Computed values

Ge2ZnO2BrCl in P-1 | LDA (remark: doubtful: it includes the strain energy of another functional's geometry) | energy of mixing from Ge2ZnO2Cl2 and Ge2ZnO2Br2 in the C2/m structure: 1.936 meV/atom
BrCl3Ge4O4Zn2 in #1 | GAM (remark: doubtful: it includes the strain energy of another functional's geometry) | energy of mixing from Ge2ZnO2Cl2 and Ge2ZnO2Br2 in the C2/m structure: 1.135 meV/atom